Within DFT-HSE06, the point defect Pd_Al in AlN (charge +2, spin 1/2, about Cs symmetry, nucleus: Al with 4 N at 1.86 to 1.90 Å, 3.21 Å from the atom with the most spin, mean of 2 alike) (remark: the isotropic part lacks core polarization) is found to have a smallest-magnitude principal value of the ²⁷Al hyperfine tensor of -1.16 MHz, a principal ²⁷Al hyperfine coupling of second-largest magnitude of -5.98 MHz and a largest-magnitude principal value of the ²⁷Al hyperfine tensor of -6.06 MHz.